{"formula": "PdInGaTe4", "sg": "I-4", "xc": "DFT-r2SCAN", "electronic dielectric constant": 11.76}